Simulation summary

formula  space group  functional  result
Pb2InBr5  P21/c  r2SCAN+rVV10  elastic constant (C46) -0.3 GPa
Ba6Sr3In  P21/m  r2SCAN  formation energy -0.1 eV per atom